Simulation summary

| Formula | System | Method | Remark | Net s spin on the atom (in its PAW sphere) [electrons] | Net p spin on the atom (in its PAW sphere) [electrons] |
|---|---|---|---|---|---|
| amorphous InGaZnO4 | O atom (neighbours Ga at 1.81 Å (which has 4 O), In at 2.17 Å (5 O), In at 2.21 Å (6 O); 3.6 Å from the defect) at an O vacancy holding one H (charge 0; as H on metal; the missing O was bonded to 2 In, 1 Ga and 1 Zn; nearest metals In at 1.9 Å, In at 2.1 Å, Zn at 2.2 Å, Ga at 3.3 Å and Ga at 3.4 Å) | r2SCAN | a learned potential made the glass; it may ionize in a larger cell; this form is never the stable one in HSE06 | 0.007 | 0.055 |